La7Ru2Ga2 (space group Imm2, No. 44)
functional: r2SCAN
N(EF): 0.60 per eV per atom

RbAgPuCl6 (space group P-31c, No. 163)
functional: r2SCAN+U
EFG Vzz (Rb): -2.14 ×10²¹ V/m²
rubidium electric field gradient (EFG) asymmetry parameter: 0.20
Rb NQCC (absolute value): 6.90 MHz
highest nuclear quadrupole resonance frequency of rubidium: 3.47 MHz
EFG Vzz (Ag): 1.21 ×10²¹ V/m²
silver electric field gradient (EFG) asymmetry parameter: 0.35

AcFeCoB2 (space group I-4m2)
functional: r2SCAN
μ_0M_s: 0.036 T
DOS spin polarization at EF: -20 %

Ba2GeTeSe5 (space group Cmc21, No. 36)
functional: r2SCAN+rVV10
average QTAIM atomic volume of Ba: 27.2 Å³
average QTAIM atomic volume of Ge: 18.2 Å³
average QTAIM atomic volume of Te: 28.1 Å³
average QTAIM atomic volume of Se: 33.8 Å³

Mg6VO8 (space group Fm-3m)
functional: r2SCAN+U
conduction-band effective mass: 3.70 m₀

Ag2CdSnTe3S (space group Cm, No. 8)
functional: r2SCAN+rVV10
bulk-to-shear modulus ratio: 3.56
vl: 3.29 km s⁻¹
transverse acoustic velocity: 1.49 km s⁻¹
Debye sound velocity vD: 1.68 km s⁻¹
T_Debye: 160 K
κL,min: 0.36 W/m·K

Sc3Al4 (space group Immm, No. 71)
functional: r2SCAN
mean ε2 over 800–2500 nm (interband only, no Drude term): 31

Gd2Pd2In (space group P4/mbm, No. 127)
functional: r2SCAN
Bader partial charge averaged over Gd sites: 1.52 e
Bader partial charge averaged over Pd sites: -1.27 e
Bader partial charge averaged over In sites: -0.49 e

kirchhoffite (CsSi2BO6)
functional: r2SCAN
nearest-neighbour B–O distance: 1.47 angstrom
nearest-neighbour Si–O distance: 1.60 angstrom
nearest-neighbour Cs–O distance: 3.16 angstrom

AuInS2 (space group Ibam, No. 72)
functional: r2SCAN+rVV10
bulk modulus K: 30 GPa

Sc2RhAg (space group Fm-3m, No. 225)
functional: r2SCAN
Im ε_inter at ħω = 3 eV: 9.9
Im ε_inter at ħω = 5 eV: 9.7

BaZnNpO5 (space group C2/c, No. 15)
functional: r2SCAN
conduction-band effective mass: 3.60 m₀